O5 Ta2 (space group Cmcm, orthorhombic) by r2SCAN meta-GGA → highest polar LO phonon frequency 931 cm^-1
Ca3 O8 Ta2 (space group C2/c, monoclinic) by r2SCAN meta-GGA → one-dimensional r.m.s. amplitude of vibration of calcium atoms at 298 K 0.091 angstrom, one-dimensional r.m.s. amplitude of vibration of tantalum atoms at 298 K 0.069 angstrom, one-dimensional r.m.s. amplitude of vibration of oxygen atoms at 298 K 0.100 angstrom
C2 O4 Rb2 (space group Pbam, orthorhombic) by r2SCAN meta-GGA (remark: without LO-TO splitting) → highest phonon wavenumber at q = 0 (without LO–TO splitting) 1649 cm^-1
Au1 Bi1 O2 (space group P2₁/m, monoclinic) by r2SCAN+rVV10 → energy above hull (E_hull) 70 meV per atom, E_coh 3.86 eV/atom, density ρ 10.63 g cm⁻³, SOC-corrected formation energy -0.726 eV/atom